Simulation summary

AlBrCl₂_ads → AlBrCl_ads + Cl_ads on aluminum-terminated Al₃Ta(110) / optB88-vdW//rev-vdW-DF2 (remark: the same calculation in rev-vdW-DF2 missed its lab check) / forward barrier Ea,fwd, referenced to the adsorbed reactant 0.50 eV / apparent activation barrier, referenced to the gas-phase reactant -1.85 eV
Rh self-diffusion along the Σ11 (113)[1-10] symmetric tilt grain boundary in fcc Rh / RPBE (remark: the same calculation in r2SCAN missed its lab check) / V_Rh migration barrier along [11̄0] 0.72 eV / V_Rh migration barrier along [332̄] 1.57 eV / Em^SIA along [11̄0] for Rh 0.61 eV / Em^SIA along [332̄] for Rh 0.85 eV
bare Cu(111), reaction Hf(NEtMe)4 → C12H31HfN4* + H* (by C-H scission; Hf(NEtMe)4 = tetrakis(ethylmethylamido)hafnium) at a full inhibitor layer of 3-hexyne (bound by hexyne → C6H9* + ½ H2; 2.7 per nm²), less one molecule per cell,, 1.48 nm² cell, gas at 10 Pa / transition-state theory on optB88-vdW//r2SCAN+rVV10 (remark: not checked against measurements; a product has no bond to the surface, and might desorb; the inhibitors move aside, over an unknown barrier; with estimated vibrations) / log kb (base 10, backward reaction, s⁻¹) at 250 °C 11.7
amorphous SiO2 with 4.1 OH per nm², reaction O-H* + CoCp2 → O-Co(C5H5)* + CpH (CoCp2 = bis(cyclopentadienyl)cobalt) at a full inhibitor layer of bis(dimethylamino)dimethylsilane (bound by SiMe2(NMe2)2 + H* → SiC4H12N* + C2H7N; 2.1 per nm²), 1.45 nm² cell, gas at 10 Pa / transition-state theory on r2SCAN+rVV10 (remark: not checked against measurements; one patch of a glass that a learned potential made; the slab has a lower form; with estimated vibrations) / log10 of the net rate per site in s⁻¹ at 150 °C, ignoring competing reactions -22.9 / log10 of the net rate per site in s⁻¹ at 250 °C, ignoring competing reactions -18.7 / log10 of the net rate per site in s⁻¹ at 350 °C, ignoring competing reactions -15.9
β-N₄Si₃ (No. 176), Ti on the Si site, charge -1, spin 1/2, about Cs symmetry, nucleus: Si with 4 N at 1.67 to 1.74 Å, 3.13 Å from the atom with the most spin / HSE06 (remark: the isotropic part lacks core polarization) / A_iso(²⁹Si) -19.2 MHz / axial component b of the ²⁹Si hyperfine tensor (A∥ = a + 2b) -1.30 MHz
amorphous Si₃₆O₇₅H₆ cell representing SiO₂ with one OH per six silicon atoms, one CO molecule, in one cell's bottleneck window, ringed by 12 silicon and 12 oxygen atoms, centered 0.5 Å from the nearest atom of the unperturbed matrix, closest approach 2.50 Å between carbon and hydrogen / PBE0-D3(BJ) on r2SCAN+rVV10 geometries (remark: not checked against measurements; the glass is a bond-switching model; the top is approximate, as no saddle converged) / ETS − E_gas for permeation (TS: highest point of the easiest path through the glass, gas: free-gas reference state) 0.65 eV / overall diffusion barrier along the optimal minimum-energy path (MEP) through the glass, referenced to the lowest-energy site 0.96 eV
gaseous InMe(OAc), name: (acetato)(methyl)indium / ωB97X-D3(BJ) / q_Hirshfeld(In) 0.48 e / charge on the methyl ligand from Hirshfeld population analysis -0.14 e / Hirshfeld charge on the acetato ligand -0.35 e / net Hirshfeld spin population at the In site 0.69 / Hirshfeld spin population on the methyl ligand 0.23 / Hirshfeld spin population on the acetato ligand 0.08
lone ruthenium adatom on suspended monolayer 1H-MoS₂ with one Mo and three of its coordinating S atoms missing, cut from the upper surface, at the saddle point for penetration through the sheet / r2SCAN+rVV10 / h above the central plane of the sheet -0.67 angstrom / Bader effective charge of Ru, positive for electron loss 0.17 e / Hirshfeld magnetic moment of Ru 0.09 μB / spin moment of the whole cell (N↑ − N↓) 0 μB / nearest-neighbour Ru–S distance 2.22 angstrom / nearest-neighbour Ru–Mo distance 2.58 angstrom
second transition state in the aqueous cleavage of the Si-N bond of Si(NH2)3-NHSiF3 (a cluster model of silicon nitride) by water, 3 further explicit waters, in pure water, associative path; at this point: 2 H transfers / B3LYP-D4/C-PCM / Si–N distance to the leaving group 1.760 angstrom / absolute value of the imaginary frequency 633 cm^-1
attack of HF₂⁻, accompanied by NH₄⁺, that cleaves the Sn–O bond of Sn(OH)₃-OSn(OH)₃ (a molecular model of SnO₂) in water, explicit solvation by 3 extra waters, 1 molar etchant in preassociated form, bond from metal to entering group formed first / PBE0-D3(BJ)/SMD//B3LYP-D4 (remark: this method missed its lab check; includes the metal's uptake of water; the metal may hold too few waters; forms with a further bridge, which can be much lower, were left out) / free energy of the product complex with respect to the isolated reactants at 25 °C -83.1 kJ mol⁻¹
low-density non-crystalline InGaZnO₄ (mass density 5.53 g/cm³), O atom (bonded to 1 In and 3 Zn; 3.57 Å from the defect) at an O vacancy (charge +2; the missing O was bonded to 3 Ga and 1 Zn; nearest metals Ga at 2.1 Å, Zn at 2.3 Å, Ga at 2.4 Å, Ga at 2.4 Å and Ga at 3.1 Å) / LAK on r2SCAN geometries (remark: such values missed their lab check; a learned potential made the glass) / C_Q (e²qQ/h) of ¹⁷O -1.99 MHz
Si on Ti's site in amorphous Ti35Al15N50, mean over sites / r2SCAN (remark: not checked against measurements; a learned potential made the glass) / substitution energy with bulk Si and bulk Ti as reference states 2.42 eV
HCOOH(ads) on bare monoclinic-phase ZrO₂(1̄11), adsorbed as the whole molecule, 0.75 per square nanometre / r2SCAN+rVV10 (remark: at best metastable, as a reacted form is lower in r2SCAN+rVV10) / Ead (negative values indicate attraction to the surface) -1.54 eV
VO₂(H₃PO₄)(H₂O)₃⁺ (aq), octahedral, singlet, ligand bound by 1 phosphoryl O, protonated at phosphoryl O ×3; ligand, in any protonation state: phosphate / B3LYP-D4/C-PCM with 12 explicit outer waters (remark: a species often fell apart among outer waters) / average V–O bond distance for coordinated phosphoryl groups 1.939 angstrom / mean V=O distance 1.612 angstrom / mean vanadium–oxygen distance for inner-sphere water ligands 2.304 angstrom / number of hydrogen bonds donated to outer-sphere water molecules 7 / H-bond count with outer waters (solute as acceptor) 5
vacancy-compensated Sc-doped Pca2₁ ZrO₂, Sc on 6.25% of cation sites and vacancies on 1.56% of O sites, epitaxial constraint: polar phase (111), biaxial strain -1%, orientation of lowest energy for this phase, 1 SQS, Zr₃₀Sc₂O₆₃ / r2SCAN (remark: not checked against measurements) / energy difference from the polar Pca2_1 film, E − E_film(Pca2_1) -0.7 meV per formula unit
wurtzite CdSe (No. 186), Ga on the Cd site, Δμi = 0 for all elements, relative to the elemental phases / rev-vdW-DF2 with HSE06 band edges (remark: not checked against measurements) / formation energy ΔEf with the Fermi level at the center of the bandgap -0.34 eV / preferred defect charge q with the electron chemical potential at mid-gap 1 e
monoclinic HfO₂ (No. 14), W on the Hf site, lowest-energy structure taken separately for each charge / r2SCAN (remark: not checked against measurements) / (2+/+) charge transition level above the VBM 2.22 eV / shift per unit pressure of the (+2/+1) defect level measured from the valence band edge, ET − EV 7 meV/GPa / pressure coefficient of EC − ε(+2/+1) -1 meV/GPa
Si-I, pair made of a Zn substitutional and Cu in an interstitial position, lowest-energy structure taken separately for each charge / DD-r2SCAN (remark: the spin is unsure) / relaxation volume at charge +1, Fermi level at the top of the valence band 7.8 Å³ / relaxation volume in charge state +1 with the Fermi level at the conduction band minimum 5.1 Å³ / linear strain dependence of the formation energy under in-plane biaxial tension on (001), defect charge +1, Fermi level pinned at the valence band edge -61 meV/% / dE_f/dε for uniaxial stress ∥ [110] (ε > 0 in tension, q = +1, EF = E_VBM, min. over orientations) -63 meV/% / maximum strain derivative of the defect formation energy over orientations, uniaxial tension along [110], charge state +1, Fermi level at the VBM 6 meV/%
conversion of surface-bound Me-amd and HCOOH into surface-bound HMe-amd and HCOO on ruthenium (101̄5), HMe-amd: N,N'-dimethylacetamidine, Me-amd: N,N'-dimethylacetamidinate / rev-vdW-DF2 (remark: not checked against measurements) / reaction energy relative to isolated adsorbed species, without coadsorbate interactions -0.86 eV
organosilicate glass (SiCOH) with two methyl groups to three Si (modelled as Si27C18O45H54), one He atom, at one cell's bottleneck, centred 2.15 Å from the nearest atom of the undisturbed glass, closest contact He to H 2.47 Å / PBE0-D3(BJ) on r2SCAN+rVV10 geometries (remark: not checked against measurements; the glass is a bond-switching model; the gas only turns or shifts at the saddle; a lower path may be missing) / ETS − E_gas for permeation (TS: highest point of the easiest path through the glass, gas: free-gas reference state) 0.04 eV / overall diffusion barrier along the optimal minimum-energy path (MEP) through the glass, referenced to the lowest-energy site 0.09 eV
Co/Si-terminated CoSi₂(110) with adsorbed C₂H₆ / optB88-vdW//rev-vdW-DF2 (remark: the same calculation in rev-vdW-DF2 missed its lab check) / adsorption energy, with more negative values meaning stronger binding -0.31 eV / ΔE_form (ref. CH₄(g) and H₂(g)) 0.40 eV
ZnF₂ (110), reaction Zn(CH3)* + F* + Al(CH3)3(g) → Zn(CH3)2* + AlF(CH3)2(g) at a top Zn atom (originally bonded to 5 F), lateral cell area of 1.65 nm² / rev-vdW-DF2//r2SCAN+rVV10 (remark: not checked against measurements; a state may be metastable) / reaction energy of the ligand uptake step 0.56 eV
isolated system of one neutral silicon atom and one neutral phosphorus atom, lowest state found, referenced to the free atoms / scalar-relativistic CCSD(T) (remark: not checked against measurements) / interatomic potential at 0.125 Å 10668.9 eV / interatomic potential at 0.15 Å 7833.1 eV / interatomic potential at 0.2 Å 4566.6 eV / interatomic potential at 0.25 Å 2868.9 eV / interatomic potential at 0.3 Å 1925.2 eV / interatomic potential at 0.35 Å 1371.2 eV
GeF₃-H oxidation at the Ge-H bond (oxidant: HO₂⁻, solvent: water), alternative path (not the lowest found) via multi-step oxidation, 3 extra explicit waters, 1 M etchant / r2SCAN-D4/SMD//B3LYP-D4 (remark: this method missed its lab check; rough, as a constrained structure stands in for a saddle; ωB97M-V's barriers for Ge and SiGe are far above those from measured etch rates) / Δ‡G at 25 °C (greatest increase from the reactants or any preceding local minimum) 79.9 kJ mol⁻¹